Computed values

Cs4TlBi3 in Pmm2, neutral Bi vacancy defect (site 2 of 3), 32 atoms/cell / N12 / electronic DOS in a window of about ±0.4 eV centered on the Fermi energy 0.536 states/eV per atom
Hf2Pd9Sn in P4/mmm, Zr substituting for Hf, 1 out of 4 / PET-OMat-S (machine-learned potential) / substitution energy 0.23 eV
SrLaIr2Ge4 in Amm2, (010) surface, 8.8 Å film / DFT-r2SCAN / electronic DOS in a window of about ±0.2 eV centered on the Fermi energy 0.595 states/eV per atom
(100)-oriented EuFCl surface in P4/nmm, 10.1 Å thick / HSEsol / largest local spin magnetic moment μ_spin 6.740 μ_B
ScSiSe3, two-dimensional crystal / SG4 / ionization potential (IP) 5.91 eV
AuAg2Sn in I-4m2 / DFT-PBEsol / electronic DOS in a window of about ±0.4 eV centered on the Fermi energy 0.255 states/eV per atom
CaZnSbH in R-3m, (11-20) surface, 4.3 Å film / DFT-r2SCAN / surface energy γ 0.47 J m⁻²
SbS in P-3m1, neutral S on the Sb site (site 3 of 3), 36 atoms/cell / DFT-HSE06 / calculated widest DOS gap near the Fermi level EF 0.339 eV / calculated energy separation between the highest filled and lowest empty states 0.000 eV
famatinite Cu3SbS4 in I-42m / r²SCAN+D3(BJ) / electronic DOS in a window of about ±0.4 eV centered on the Fermi energy 0.216 states/eV per atom
(10-10)-oriented Nb2PtAl3 surface in P6_3/mmc, 4.5 Å thick / DFT-r2SCAN / electronic DOS in a window of about ±0.2 eV centered on the Fermi energy 0.932 states/eV per atom
RuCu3Al6 in P3m1, Pb substituting for Al (site 1 of 6), 1 out of 18 / DFT-PBEsol / substitution energy 1.67 eV
Sc4S4Se in P-1 / DFT-r2SCAN / electronic DOS in a window of about ±0.4 eV centered on the Fermi energy 0.427 states/eV per atom
Cs2SrCdAs2 in P-4m2, Rb substituting for Cs, 1 out of 8 / DFT-r2SCAN / substitution energy 0.09 eV
CuAg3Si2S2Se4 in P1 / PET-OMAD-S (machine-learned potential) / B0 56 GPa
SrMnNiAs2 in I-4m2 / PBEsol+DMFT / largest persistent d-electron local moment in the paramagnet 2.995 μ_B / largest instantaneous d-shell moment m_inst 3.305 μ_B
(010)-oriented K2MgH3F surface in Immm, 10.1 Å thick / DFT-PBEsol / CBM depth below vacuum 1.02 eV